Calculated properties

[RPBE//rev-vdW-DF2] *NH3 → *NH2 + *H on CO*-precovered Mo(321), 9.0 CO* nm⁻², slab area 1.11 × 10⁻¹⁴ cm² per cell (remark: the layer has a lower arrangement that the search missed; the search may have missed a lower arrangement of the layer; any barrier to entering the layer is left out): energy of the transition state relative to the gas-phase reactant = 0.90 eV
[optB88-vdW//rev-vdW-DF2] CH3CH2I* → C2H5* + I* on Ir(111) precovered with 11.6 F/nm², slab area 1.03 × 10⁻¹⁴ cm² per cell (remark: the same calculation in rev-vdW-DF2 missed its lab check on clean surfaces' barriers; any barrier to entering the layer is left out): energy of the transition state relative to the gas-phase reactant = -2.03 eV
[optB88-vdW//rev-vdW-DF2] *Co(CO)3(NO) → *Co(CO)2(NO) + *CO on CoSi(100) (Co/Si-terminated, Si precoverage 13.7 nm⁻²), slab area 1.17 × 10⁻¹⁴ cm² per cell (remark: the same calculation in rev-vdW-DF2 missed its lab check on clean surfaces' barriers): energy of the transition state relative to the gas-phase reactant = -1.35 eV
[optB88-vdW//rev-vdW-DF2] the reaction CH3CH2OH* → CH3CHOH* + H* on Rh(111) precovered with 9.9 F per nm², 1.01 nm² cell (remark: the same calculation in rev-vdW-DF2 missed its lab check on clean surfaces' barriers; any barrier to entering the layer is left out): energy of the transition state relative to the gas-phase reactant = -0.75 eV
[RPBE//rev-vdW-DF2] the reaction AlCl3* → AlCl2* + Cl* on Al-terminated θ-CuAl2(001) precovered with 2.2 dmap per nm², 1.83 nm² cell, dmap: 1-dimethylamino-2-propoxide (remark: the layer rearranges into a higher form than its reference, and a lower one may exist): energy of the transition state relative to the gas-phase reactant = 0.38 eV
[rev-vdW-DF2] the reaction NbF5* → NbF4* + F* on Si-terminated NbSi2(10-12) precovered with 16.9 Nb per nm², 1.53 nm² cell (remark: this method missed its lab check on clean surfaces' barriers; the surface itself rearranges; the layer rearranges into a lower form than its reference; the layer is metastable; only an estimate, as no saddle converged): energy of the transition state relative to the gas-phase reactant = -4.89 eV, energy of the transition state less that on the clean surface, both relative to the gas = -4.20 eV
[optB88-vdW//rev-vdW-DF2] cleavage of Si2H6* to 2 SiH3* on Si-terminated tetragonal MoSi2(112) at 5.6 nm⁻² I precoverage, slab area 1.24 × 10⁻¹⁴ cm² per cell (remark: the same calculation in rev-vdW-DF2 missed its lab check on clean surfaces' barriers; the barrier may be far too high, as the path may not begin at the reactant's lowest pose; the surface itself rearranges; the layer rearranges into a higher form than its reference, and a lower one may exist; the search may have missed a lower arrangement of the layer): energy of the transition state relative to the gas-phase reactant = 1.47 eV, energy of the transition state less that on the clean surface, both relative to the gas = 1.27 eV
[RPBE//rev-vdW-DF2] the reaction Ni(CH2CHCH2)(Cp)* → Ni(Cp)* + CH2CHCH2* on Ni-terminated δ-Ni2Si(100) (axes b < a < c) precovered with 4.8 I per nm², 1.05 nm² cell (remark: a lower path may have been missed; DFT didn't follow the whole path): energy of the transition state relative to the gas-phase reactant = 2.14 eV